DFT results

r2SCAN+rVV10 gives a-In-Ga-Sn-O (cation ratio In:Ga:Sn = 48:36:16) (remark: a learned potential made the glass; this method failed its lab check; its conductivities tend to be low) a harmonic Allen-Feldman heat conductivity at 300 K of 0.790 W/(m K) and a thermal diffusivity α at 300 K of 0.316 mm²/s. r2SCAN+rVV10 predicts that a-Al-Si-B-O-N (cation ratio Al:Si:B = 63:32:5, N/(N+O) = 0.33) (remark: a learned potential made the glass; this method failed its lab check; its conductivities tend to be low) has a harmonic Allen-Feldman heat conductivity at 300 K of 1.30 W/(m K) and a thermal diffusivity α at 300 K of 0.576 mm²/s.